First-principles data

r2SCAN+rVV10 predicts that a wurtzite Al<sub>0.67</sub>Sc<sub>0.33</sub>N(0001) film sandwiched between Ti-terminated TiN(111) electrodes under short-circuit conditions (8 cation planes thick, ordered alloy with zigzag chains of the rarer cation, rock-salt TiN strained to fit the film, abrupt single-domain model, with Mo in place of the metal of the electrode's first plane at its top interface, polarized toward the top interface, planes counted from the interface that the polarization points away from) (remark: not checked against measurements; the electrode is strained by up to 5.6%) has a mean Bader charge per cation in cation plane 7 of 2.22 e and a mean Bader charge per cation in cation plane 8 of 1.98 e.
r2SCAN+rVV10 predicts that the Al(111)/wz-Al<sub>0.67</sub>Sc<sub>0.33</sub>N(0001)/Al(111) heterostructure under short-circuit conditions (8 cation planes thick, ordered alloy with zigzag chains of the rarer cation, fcc Al strained to fit the film, abrupt single-domain model, polarized from bottom to top, with one N moved from the film's outermost layer into the electrode at the top interface, one per 55 Å², neutral cell, planes counted from the interface that the polarization points away from) (remark: not checked against measurements; an electrode reconstructed) has a mean Bader charge per cation in cation plane 7 of 2.21 e and a mean Bader charge per cation in cation plane 8 of 1.72 e.
r2SCAN+rVV10 predicts that a (0001) slab of Al<sub>0.67</sub>Sc<sub>0.33</sub>N in the wurtzite structure between the IrO<sub>2</sub> faces of shorted SrIrO<sub>3</sub>(001) electrodes (8 cation planes thick, ordered alloy with zigzag chains of the rarer cation, cubic perovskite SrIrO3 strained to fit the film, single domain, polarity named as it started, planes counted from the interface that the polarization points away from) (remark: not checked against measurements; the electrode is strained by up to 5.1%; the film didn't stay uniform, so its phase and any polarization are only the starting ones; an electrode reconstructed; an interface reacted) has a mean Bader charge per cation in cation plane 7 of 2.23 e and a mean Bader charge per cation in cation plane 8 of 2.24 e.
r2SCAN+rVV10 predicts that a shorted capacitor of polar (Pca21) Hf0.5Zr0.5O2 (001) between N-ended TiN(111) electrodes (8 cation planes thick, ordered alloy, rock-salt TiN strained to fit the film, abrupt single-domain model, polarization counted from cubic fluorite, with 1/2 H added for each outermost cation at its top interface, polarized away from the top interface, planes counted from the interface that the polarization points away from) (remark: not checked against measurements; an electrode reconstructed) has a mean Bader charge per cation in cation plane 7 of 2.67 e and a mean Bader charge per cation in cation plane 8 of 2.59 e.
r2SCAN+rVV10 predicts that a short-circuited RhAl(110)/ZrO<sub>2</sub>(001)/RhAl(110) capacitor with a ferroelectric Pca2_1 film (8 cation planes thick, CsCl-type RhAl strained to fit the film, abrupt single-domain model, polarization counted from cubic fluorite, polarized from bottom to top, with one O moved from the film's outermost layer into the electrode at the top interface, one per 80 Å², neutral cell, planes counted from the interface that the polarization points away from) (remark: not checked against measurements; an electrode reconstructed; the defect may be spread over several sites) has a mean Bader charge per cation in cation plane 7 of 2.67 e and a mean Bader charge per cation in cation plane 8 of 2.36 e.
r2SCAN+rVV10 predicts that a wurtzite AlN(0001) thin film sandwiched between WSi<sub>2</sub>(110) electrodes under short-circuit conditions (8 cation planes thick, tetragonal WSi2 strained to fit the film, abrupt single-domain model, polarized from bottom to top, with one N vacancy in the outermost layer at the bottom interface, one per 75 Å², neutral cell, planes counted from the interface that the polarization points away from) (remark: not checked against measurements; an electrode reconstructed) has a mean Bader charge per cation in cation plane 7 of 2.40 e and a mean Bader charge per cation in cation plane 8 of 2.26 e.
r2SCAN+rVV10 predicts that (001)-oriented polar orthorhombic Hf<sub>0.5</sub>Zr<sub>0.5</sub>O<sub>2</sub> (space group Pca2_1) between short-circuited (110)-oriented molybdenum electrodes (8 cation planes thick, ordered alloy, bcc Mo strained to fit the film, abrupt single-domain model, polarization counted from cubic fluorite, polarized from bottom to top, one added H atom between cation planes 6 and 7 from the bottom, one per 79 Å², neutral cell, planes counted from the interface the polarization points away from) (remark: not checked against measurements) has a mean Bader charge per cation in cation plane 7 of 2.66 e and a mean Bader charge per cation in cation plane 8 of 2.23 e.
r2SCAN+rVV10 predicts that a shorted capacitor of polar (Pca21) Hf0.5Zr0.5O2 (001) between O-ended IrO2(100) electrodes (8 cation planes thick, ordered alloy, rutile IrO2 strained to fit the film, abrupt single-domain model, polarization counted from cubic fluorite, with 1/2 N added for each outermost cation at its top interface, polarized away from the top interface, planes counted from the interface that the polarization points away from) (remark: not checked against measurements; an electrode reconstructed) has a mean Bader charge per cation in cation plane 7 of 2.66 e and a mean Bader charge per cation in cation plane 8 of 2.62 e.
r2SCAN+rVV10 predicts that the short-circuited Pt/PbZr<sub>0.5</sub>Ti<sub>0.5</sub>O<sub>3</sub>/Pt heterostructure (tetragonal P4mm film, all layers (001)-oriented) (16 cation planes thick, ending in (Zr,Ti)O2 below and PbO above, ordered alloy, fcc Pt strained to fit the film, abrupt single-domain model, polarized toward the top interface, planes counted from the interface that the polarization points away from) (remark: not checked against measurements) has a mean Bader charge per cation in cation plane 7 of 2.46 e, a mean Bader charge per cation in cation plane 8 of 1.40 e, a mean Bader charge per cation in cation plane 9 of 2.46 e, a mean Bader charge per cation in cation plane 10 of 1.40 e, a mean Bader charge per cation in cation plane 11 of 2.46 e and a mean Bader charge per cation in cation plane 12 of 1.40 e.
r2SCAN+rVV10 gives the Mo(110)/wz-Al<sub>0.67</sub>Sc<sub>0.33</sub>N(0001)/Mo(110) heterostructure under short-circuit conditions (8 cation planes thick, ordered alloy with zigzag chains of the rarer cation, bcc Mo strained to fit the film, abrupt single-domain model, polarized from bottom to top, with one N moved from the film's outermost layer into the electrode at the top interface, one per 83 Å², neutral cell, planes counted from the interface that the polarization points away from) (remark: not checked against measurements) a mean Bader charge per cation in cation plane 7 of 2.22 e and a mean Bader charge per cation in cation plane 8 of 1.83 e.
r2SCAN+rVV10 predicts that a shorted capacitor of wurtzite Al0.67Sc0.33N (0001) between Pt(111) electrodes (8 cation planes thick, ordered alloy with zigzag chains of the rarer cation, fcc Pt strained to fit the film, abrupt single-domain model, with Ru in place of the metal of the electrode's first plane at its top interface, polarized away from the top interface, planes counted from the interface that the polarization points away from) (remark: not checked against measurements; an electrode reconstructed) has a mean Bader charge per cation in cation plane 7 of 2.23 e and a mean Bader charge per cation in cation plane 8 of 2.18 e.
r2SCAN+rVV10 predicts that a shorted capacitor of polar (Pca21) Hf0.5Zr0.5O2 (001) on Ti-ended TiN(111) and under Ta(110) (8 cation planes thick, ordered alloy, rock-salt TiN and bcc Ta strained to fit the film, abrupt single-domain model, polarization counted from cubic fluorite, polarized away from the top interface, planes counted from the interface that the polarization points away from) (remark: not checked against measurements; the film became distorted at an interface) has a mean Bader charge per cation in cation plane 7 of 2.54 e and a mean Bader charge per cation in cation plane 8 of 1.96 e.